Task: estimate the r²SCAN+rVV10 result for β-Si₃N₄(0001) with 6.0 OH and 6.0 NH per nm², after adsorbing 1.3 HCl per nm² (simulation cell with a 1.50 nm² cross-section parallel to the surface) (remark: a rebuilt layer, which a real surface needn't reach; from a provisional projection; the starting surface has a lower form).
Answer: mean ICOHP per Cl–Si bond, added Cl with 1 Si neighbours -7.77 eV and mean Cl-Si bond order (ICOBI) for added Cl bonded to 1 Si 0.86